Computed values

In$_{4}$Se$_{3}$ in Pnnm
functional: derived from AMSET without the carriers' screening of phonons (r²SCAN's bands fitted to HSE06's, with spin-orbit coupling), and from the phonons' Boltzmann equation (r²SCAN+rVV10)
peak figure of merit with holes at 600 K for the lattice scaled from 300 K: 0.43

Sr$_{3}$CaPt in Cm
functional: r2SCAN
formation energy: -0.44 eV per atom